Computed values

Q: What does transition-state theory on optB88-vdW//r2SCAN+rVV10 give for the reaction F* + MoOCl4 → Cl* + MoOFCl3 on amorphous HfO2 slab terminated by 6.7 F per nm² (1.19 nm² supercell, gas pressure 10 Pa) (remark: r2SCAN+rVV10 missed its lab check on sticking probabilities; one patch of a glass that a learned potential made; the slab has a lower form; with estimated vibrations)?
A: The Arrhenius activation energy of the reaction from the adsorbed state (250 °C) is 1.12 eV, the log10 of the rate constant of the reaction from the adsorbed state in s⁻¹ (250 °C) is 2.0, the log10 of the reverse rate constant in s⁻¹ (250 °C) is 4.3 and the log10 of the reaction probability per collision (250 °C) is -1.9.

Task: estimate the transition-state theory on HSE06-D3(BJ)//r2SCAN+rVV10 result for the reaction O-H* + Co(iPr-amd)2 → O-Co(iPr-amd)* + HiPr-amd (Co(iPr-amd)2 = bis(N,N'-diisopropylacetamidinato)cobalt) at a full inhibitor layer of (dimethylamino)trimethylsilane (bound by SiMe3(NMe2) + H* → SiC3H9* + C2H7N; 0.7 per nm²) on methylated amorphous SiO2 with 2.8 Si-CH3/nm² and 1.4 OH/nm² (model of SiOCH) (1.45 nm² supercell, gas pressure 10 Pa) (remark: not checked against measurements; from a constrained structure, not a true saddle; one patch of a glass that a learned potential made; the slab may have a lower form; with estimated vibrations).
Answer: Arrhenius activation energy of the reaction from the adsorbed state (250 °C) 0.39 eV, log10 of the rate constant of the reaction from the adsorbed state in s⁻¹ (250 °C) 7.7 and log10 of the reaction probability per collision (250 °C) -6.0

Task: estimate the transition-state theory on rev-vdW-DF2//r2SCAN+rVV10 result for the reaction Ru(EtCp)2 → C14H17Ru* + H* (by C-H scission; Ru(EtCp)2 = bis(ethylcyclopentadienyl)ruthenium) at a full inhibitor layer of (dimethylamino)trimethylsilane (bound by SiMe3(NMe2) + H* → SiC3H9* + C2H7N; 2.7 per nm²), less one molecule per cell, on amorphous MoO3 with 4.1 OH per nm² (a model of molybdenum's native oxide) (1.46 nm² cell, gas at 10 Pa) (remark: not checked against measurements; a lower path may exist; a surface atom is drawn up, over an unknown barrier; from a constrained structure, not a true saddle; one patch of a glass that a learned potential made; with estimated vibrations).
Answer: Arrhenius activation energy of the reaction from the adsorbed state (250 °C) 1.28 eV, log10 of the rate constant of the reaction from the adsorbed state in s⁻¹ (250 °C) 1.3, log10 of the reverse rate constant in s⁻¹ (250 °C) 10.8 and log10 of the forward rate per site in s⁻¹, ignoring the reverse reaction (250 °C) -3.6

Q: What does transition-state theory on r2SCAN+rVV10 give for the reaction O-H* + Ru(chd)(CO)3 → O-Ru(CO)3(chd·H)* (Ru(chd)(CO)3 = tricarbonyl(1,3-cyclohexadiene)ruthenium) on a-WO3 surface (4.1 OH nm⁻²) representing the native oxide of tungsten (1.46 nm² supercell, gas pressure 10 Pa) (remark: this method missed its lab check on sticking probabilities; a higher saddle may lie on the way; one patch of a glass that a learned potential made)?
A: The Arrhenius activation energy of the reaction from the adsorbed state (250 °C) is 0.72 eV, the log10 of the prefactor of the reaction from the adsorbed state in s⁻¹ (250 °C) is 11.8, the log10 of the rate constant of the reaction from the adsorbed state in s⁻¹ (250 °C) is 4.9, the log10 of the reverse rate constant in s⁻¹ (250 °C) is 5.6 and the log10 of the forward rate per site in s⁻¹, ignoring the reverse reaction (250 °C) is -2.2.

Task: estimate the transition-state theory on optB88-vdW//r2SCAN+rVV10 result for the reaction Al(iBu)3 → Al(iBu)2* + iBu* (Al(iBu)3 = triisobutylaluminium) at a full inhibitor layer of aniline (bound by aniline → C6H6N* + ½ H2; 2.7 per nm²), less one molecule per cell, on bare tungsten(110) (1.48 nm² supercell, gas pressure 10 Pa) (remark: not checked against measurements; from a constrained structure, not a true saddle; with estimated vibrations).
Answer: Arrhenius activation energy of the reaction from the adsorbed state (250 °C) 0.72 eV, log10 of the rate constant of the reaction from the adsorbed state in s⁻¹ (250 °C) 4.8, log10 of the reverse rate constant in s⁻¹ (250 °C) 5.8 and log10 of the forward rate per site in s⁻¹, ignoring the reverse reaction (250 °C) 4.1

Task: estimate the transition-state theory on rev-vdW-DF2//r2SCAN+rVV10 result for the reaction O-H* + Si(nPr)(OMe)3 → O-Si(nPr)(OMe)2* + MeOH (Si(nPr)(OMe)3 = trimethoxy(propyl)silane) on β-phase Si3N4(0001) covered by 6.0 OH and 6.0 NH per nm² (1.50 nm² supercell, gas pressure 10 Pa) (remark: this method missed its lab check on sticking probabilities; a lower path may exist; the slab has a lower form).
Answer: Arrhenius activation energy of the reaction from the adsorbed state (250 °C) 1.10 eV, log10 of the rate constant of the reaction from the adsorbed state in s⁻¹ (250 °C) 1.0, log10 of the reverse rate constant in s⁻¹ (250 °C) 2.5 and log10 of the reaction probability per collision (250 °C) -10.4

Q: What does transition-state theory on rev-vdW-DF2//r2SCAN+rVV10 give for the reaction [C3H3N2]* + HfCl4 → Cl* + [C3H3N2]HfCl3* at a full inhibitor layer of imidazole (bound by imidazole → C3H3N2* + ½ H2; 4.4 per nm²) on bare ruthenium(0001) (1.57 nm² supercell, gas pressure 10 Pa) (remark: not checked against measurements; from a constrained structure, not a true saddle; the top may be a constrained point on the way into the layer; with estimated vibrations)?
A: The Arrhenius activation energy of the reaction from the adsorbed state (250 °C) is 1.30 eV, the log10 of the rate constant of the reaction from the adsorbed state in s⁻¹ (250 °C) is 0.6, the log10 of the reverse rate constant in s⁻¹ (250 °C) is 0.3 and the log10 of the forward rate per site in s⁻¹, ignoring the reverse reaction (250 °C) is 0.1.

Task: estimate the transition-state theory on rev-vdW-DF2//r2SCAN+rVV10 result for the reaction CoCp(CO)2 → C7H4CoO2* + H* (by C-H scission; CoCp(CO)2 = dicarbonyl(cyclopentadienyl)cobalt) on bare copper(111) (0.88 nm² supercell, gas pressure 10 Pa) (remark: this method missed its lab check on sticking probabilities; a structure isn't fully relaxed).
Answer: Arrhenius activation energy of the reaction from the adsorbed state (250 °C) 1.16 eV and log10 of the rate constant of the reaction from the adsorbed state in s⁻¹ (250 °C) 2.1

Task: estimate the transition-state theory on optB88-vdW//r2SCAN+rVV10 result for the reaction O-H* + MoO2Cl2 → O-MoO2Cl* + HCl at a full inhibitor layer of (dimethylamino)dimethyl(octyl)silane (bound by SiMe2(nOct)(NMe2) + H* → SiC10H23* + C2H7N; 2.7 per nm²) on amorphous Al2O3 surface with an OH density of 7.2 nm⁻² (1.11 nm² supercell, gas pressure 10 Pa) (remark: not checked against measurements; an unconfirmed saddle; one patch of a glass that a learned potential made; the slab has a lower form; with estimated vibrations).
Answer: Arrhenius activation energy of the reaction from the adsorbed state (400 °C) 1.41 eV, log10 of the rate constant of the reaction from the adsorbed state in s⁻¹ (400 °C) 0.2 and log10 of the reaction probability per collision (400 °C) -11.2

Q: What does transition-state theory on rev-vdW-DF2//r2SCAN+rVV10 give for the reaction Mo(CO)6 → Mo(CO)5* + CO* at a full inhibitor layer of 1,3-dimethylimidazol-2-ylidene (bound by IMe → C5H7N2* + ½ H2; 3.4 per nm²), less one molecule per cell, on bare TiN(100) (1.78 nm² cell, gas at 10 Pa) (remark: not checked against measurements; from a constrained structure, not a true saddle; with estimated vibrations)?
A: The Arrhenius activation energy of the reaction from the adsorbed state (250 °C) is 0.94 eV, the log10 of the rate constant of the reaction from the adsorbed state in s⁻¹ (250 °C) is 4.0, the log10 of the reverse rate constant in s⁻¹ (250 °C) is 7.0 and the log10 of the forward rate per site in s⁻¹, ignoring the reverse reaction (250 °C) is -3.5.

Task: estimate the transition-state theory on r2SCAN+rVV10 result for the reaction Mo(CO)6 → Mo(CO)5* + CO on silicon (100)-(2×1) surface in which every dimer carries one NH2 group and one hydrogen atom (NH2 always on the same side of the row) (1.18 nm² supercell, gas pressure 10 Pa) (remark: this method missed its lab check on sticking probabilities).
Answer: Arrhenius activation energy of the reaction from the adsorbed state (250 °C) 1.34 eV, log10 of the prefactor of the reaction from the adsorbed state in s⁻¹ (250 °C) 13.0, log10 of the rate constant of the reaction from the adsorbed state in s⁻¹ (250 °C) 0.1, log10 of the reverse rate constant in s⁻¹ (250 °C) 5.3 and log10 of the reaction probability per collision (250 °C) -13.3

Q: What does transition-state theory on optB88-vdW//r2SCAN+rVV10 give for the reaction Ru(tmm)(CO)3 → RuC6H6O2* + CO* (Ru(tmm)(CO)3 = tricarbonyl(trimethylenemethane)ruthenium) at a full inhibitor layer of aniline (bound by aniline → C6H6N* + ½ H2; 3.9 per nm²) on molybdenum (110) surface with an ordered (2×1) oxygen adlayer in three-fold hollows at half-monolayer coverage (1.82 nm² supercell, gas pressure 10 Pa) (remark: not checked against measurements; a higher saddle may lie on the way; from a constrained structure, not a true saddle; the inhibitors move aside, over an unknown barrier; with estimated vibrations)?
A: The Arrhenius activation energy of the reaction from the adsorbed state (250 °C) is 3.25 eV, the log10 of the rate constant of the reaction from the adsorbed state in s⁻¹ (250 °C) is -18.8, the log10 of the reverse rate constant in s⁻¹ (250 °C) is 3.3 and the log10 of the forward rate per site in s⁻¹, ignoring the reverse reaction (250 °C) is -27.8.

Task: estimate the transition-state theory on r2SCAN+rVV10 result for the reaction [C4H9S]* + Hf(NMe2)4 → NMe2* + [C4H9S]Hf(NMe2)3 (Hf(NMe2)4 = tetrakis(dimethylamido)hafnium) at a full inhibitor layer of butanethiol (bound by BuSH + OH* → C4H9S* + H2O; 3.8 per nm²) on native-oxide model for ruthenium consisting of a disordered RuO2 layer on Ru(0001) with 3.8 OH per square nanometre (1.57 nm² supercell, gas pressure 10 Pa) (remark: not checked against measurements; from a constrained structure, not a true saddle; its electronic state is in doubt; one patch of a glass that a learned potential made; with estimated vibrations).
Answer: Arrhenius activation energy of the reaction from the adsorbed state (250 °C) 1.77 eV, log10 of the rate constant of the reaction from the adsorbed state in s⁻¹ (250 °C) -7.0 and log10 of the reaction probability per collision (250 °C) -16.2